{"compound": "ruthenium (0001) surface with an ordered (2×2) oxygen adlayer in hcp hollows at 1/4 monolayer coverage", "system": "MoO2Cl2 adsorbed on a full inhibitor layer of aniline (bound by aniline → C6H6N* + ½ H2; 4.0 per nm²), less one molecule per cell,, supercell area of 1.76 nm²", "method": "r2SCAN+rVV10", "shortest Mo–Ru distance between the molecule and the surface (Mo in the molecule, Ru in the surface) [Å]": 2.69, "shortest Mo–O distance between the molecule and the surface (Mo in the molecule, O in the surface) [Å]": 2.07, "precursor Mo height above the top non-hydrogen atom of the undisturbed layer [Å]": -3.3, "Bader charge of the adsorbate [e]": -0.83}